Calculated properties

- NdPm2SmN4 in P2/m: r2SCAN effective mass of electrons 0.13 m0
- Sr4PtN in C2/c, #15: r2SCAN real part of the dielectric constant at a wavelength of 633 nm 0.50, optical dielectric constant (imaginary part, 633 nm) 6.0
- ordered K2.5Li0.5Bi in P63/mmc, #194: r2SCAN+rVV10 ⟨V_Bader⟩(K) 28.6 Å^3, ⟨V_Bader⟩(Li) 5.1 Å^3, ⟨V_Bader⟩(Bi) 91.4 Å^3
- TlBi5S8 in Cm, #8: r2SCAN+rVV10 formation enthalpy -0.4 eV per atom
- BaAl2Br8 in P2/c, #13: HSE06 computed bandgap energy 5.5 eV
- YSe2Cl2 in C2/m, #12: r2SCAN+rVV10 effective mass of electrons 0.97 m0
- Ba2NpVO6 in C2/m, #12: r2SCAN+U Np-projected spin moment magnitude from a calculation with spin-orbit coupling 1.66 μ_B, V-projected spin moment magnitude from a calculation with spin-orbit coupling 1.47 μ_B
- NiP in Pbca: r2SCAN V_zz at the Ni nucleus 3.76 ×10²¹ V/m², asymmetry parameter η of the Ni EFG tensor 0.68, magnitude of e²qQ/h at the Ni site 14.7 MHz, highest ν_NQR(Ni) 7.91 MHz, V_zz at the P nucleus 5.75 ×10²¹ V/m², asymmetry parameter η of the P EFG tensor 0.50